band alignment (HSE06, as a correction to r2SCAN+rVV10) gives gamma-CuI(100) surface [F4̄3m] (remark: about 0.4 eV less on a face of like energy) a margin for making oxygen at pH 7 by HSE06 of 0.72 eV and a limiting margin for splitting neutral water by HSE06 at the most stable face of 0.72 eV. r2SCAN gives the (10-1) surface of Zr5TiN6 [C2/m] a surface energy of 1.54 J/m2. r2SCAN+rVV10 predicts that cubic NaRh₄As₁₂(301) surface [Im3̄] has a surface energy of 1.28 J/m2. r2SCAN gives tetragonal Sc₃SiN [P4/mbm] a bulk modulus of 123 GPa. r2SCAN gives orthorhombic Mg₇Pt₂Au₂(011) surface [Imm2] a surface energy of 0.97 J/m2. r2SCAN predicts that defect chalcopyrite ZnGa₂Te₄ [I4̄] has a formation energy of -0.47 eV/atom. the study of adsorption in HSE06+D4 (starting from r2SCAN+rVV10's structures) gives trigonal ordered InTe₀.₅Se₀.₅(0001) surface [P3̄m1] (slab: large) an adsorption energy of CO by HSE06+D4 of -0.04 eV. r2SCAN predicts that Pd2Te [Cmc21] has a shear modulus of 22 GPa and a Young's modulus of 61 GPa. r2SCAN gives rhombohedral Rh₂PtSn₄ [R3̄m] a density of 10.21 g/cm³, an energy above competing phases of 33 meV/atom, a cohesive energy of 4.69 eV/atom and a states at Fermi level of 0.36 per eV per atom. r2SCAN predicts that orthorhombic NpSc₅Ru₆ [Cmmm] has a volume of 16.7 Å³/atom. r2SCAN gives cubic TaNb₆Ga(100) surface [Pm3̄] an adsorption energy of whole H2O in r2SCAN of -0.93 eV. r2SCAN gives hexagonal Mg₂CoGa₃ [P6₃/mmc] (remark: the magnetic order is undecided) a largest atomic moment of 0.49 μB, a magnetisation of 0.05 T, a size of the spin polarisation at Fermi level of 36 % and a lead of parallel spins over the best other order of 3.9 meV per magnetic atom. r2SCAN predicts that monoclinic Ba₂Cd₂(PO₄)₂(SeO₃) [P2₁/c] has a density of 4.85 g/cm³, an energy above competing phases of 17 meV/atom and a cohesive energy of 4.90 eV/atom. r2SCAN gives triclinic Hf₁₄ZrReO₃₂(100) surface [P1] a surface energy of 1.58 J/m2. r2SCAN+U gives rhombohedral MgZn₇Ni₈O₁₆ [R3̄m] a shear modulus of 90 GPa and a Young's modulus of 234 GPa. the study of adsorption in BEEF-vdW (on RPBE's structures) gives hexagonal Mo₂Ni₃Si(112̄0) surface [P6₃/mmc] a spread of the adsorption energy of OH over BEEF-vdW's ensemble of 0.22 eV, a spread of the adsorption energy of Cl over BEEF-vdW's ensemble of 0.11 eV and a spread of the adsorption energy of Cl less that of OH over BEEF-vdW's ensemble of 0.16 eV. r2SCANh gives orthorhombic BaGaN [Cmcm] a formation energy of -0.62 eV/atom. r2SCAN predicts that cubic ScNbRu₂(111) surface [Fm3̄m] has a surface energy of 2.71 J/m2. r2SCAN+U gives trigonal RbVMo₂O₈ [P3̄m1] an energy of a vacancy of O in a face of 4.03 eV. r2SCAN gives Mg2NiIrO6 [P21/c] a density of 6.73 g/cm³, an energy above competing phases of 89 meV/atom, a cohesive energy of 4.93 eV/atom and a states at Fermi level of 0.05 per eV per atom. r2SCAN gives V36C24N [Pmm2] (no spin) a density of 6.01 g/cm³, a cohesive energy of 6.38 eV/atom and a states at Fermi level of 0.446 per eV per atom. the study of doping limits (r2SCAN, against HSE06's band edges) gives triclinic In₂₇As₂₆N [P1] a n-type doping limit below the conduction-band bottom of -1.06 eV and a p-type doping limit above the valence-band top of -0.17 eV. G0W0 with spin-orbit coupling predicts that BaCaSi [Pnma] has a calculated band gap of 0.73 eV. HSE06 gives columbite-type MgV₂O₆ a magnetic moment of 0.00 μB/atom. HSE06 gives monoclinic MgSb₄Se₇ [C2/m] a calculated least direct gap of 0.73 eV. r2SCAN gives triclinic Y₁₆MnW₇O₄₈ [P1] a calculated band gap of 0.86 eV. r2SCAN predicts that hexagonal Y₃Tl [P6₃/mmc] has a shear modulus of 28 GPa and a Young's modulus of 70 GPa. HSE06 predicts that Ca3UN4 [I4/mmm] has a calculated band gap of 2.50 eV. r2SCAN0 predicts that orthorhombic Sr₂₃Hf₄TiO₃₂ [Cmmm] (remark: the magnetic order is undecided) has a magnetic moment of 0.03 μB/atom. r2SCAN predicts that orthorhombic CoNiB(113) surface [Fmmm] (remark: on (113), N next to Co and Ni, H to Co) has a barrier to splitting adsorbed NH3 in r2SCAN of 1.18 eV, a barrier to splitting gaseous NH3 in r2SCAN of 0.08 eV and a transition-state energy for splitting NH3 in r2SCAN of 0.076 eV. r2SCAN, from the Fermi surface predicts that L10 NiPt has a mean plasma frequency of 7.15 eV. r2SCAN predicts that tetragonal CoBeSi₂P₄ [I4̄] has a density of 2.96 g/cm³ and a cohesive energy of 4.24 eV/atom.